Computed values

Q: What does HSE06-D3(BJ)//r2SCAN+rVV10 give for the reaction SiH3* → SiH2* + H* (decomposition of an adsorbed fragment; the group's H moves to a surface Si atom that is three or more bonds from its site, and its Si atom bonds to a surface Si atom that is two bonds from its site) at the two atoms of one dimer (Si-SiH3 and Si-H) on otherwise clean Si(001)-2×1 (2.36 nm² cell) (remark: r2SCAN+rVV10 missed its lab check on barriers; a bare dimer is flat rather than buckled in some state; a spin crossing wasn't calculated)?
A: The activation energy Ea is 1.06 eV and the backward reaction barrier is 1.64 eV.